Simulation summary

When a Pb<sub>Ge</sub> center in Li<sub>2</sub>BaCd<sub>2</sub>Ge<sub>2</sub> [R-3m] (1 out of 8) is calculated with DFT (r2SCAN), the electronic density of states near the Fermi level (within about 0.4 eV) is 0.222 states/eV per atom. When NbSi4C5 [R3m] is calculated with DFT (r2SCAN), the electronic density of states near the Fermi level (within about 0.4 eV) is 0.215 states/eV per atom. When CaFeB [P4/nmm] is calculated with revTPSS, the electronic density of states near the Fermi level (within about 0.4 eV) is 0.672 states/eV per atom, the spin polarization near the Fermi level is -37.28 % and the maximum local spin moment is 0.933 μ_B. We ran DFT (r2SCAN) on FeNi<sub>6</sub> [Immm] and found that its electronic density of states near the Fermi level (within about 0.4 eV) is 0.957 states/eV per atom, its spin polarization near the Fermi level is -71.03 % and its maximum local spin moment is 2.959 μ_B. When a Bi<sub>Ge</sub> center in Ta<sub>3</sub>GeN [Cmcm] (1 out of 6) is calculated with DFT (PBEsol), the electronic density of states near the Fermi level (within about 0.4 eV) is 0.443 states/eV per atom. We ran r²SCAN+SOC on a Sn<sub>Mo</sub> center in MAX-phase Mo<sub>2</sub>GaC (1 out of 16) and found that its electronic density of states near the Fermi level (within about 0.4 eV) is 0.573 states/eV per atom. When PbO<sub>2</sub> [Pnma] is calculated with hybrid DFT (HSE06), the electronic density of states near the Fermi level (within about 0.4 eV) is 0.095 states/eV per atom. We ran HSE12s on Ba<sub>2</sub>CaPt<sub>7</sub>B<sub>2</sub> [C2/m] and found that its electronic density of states near the Fermi level (within about 0.4 eV) is 0.182 states/eV per atom.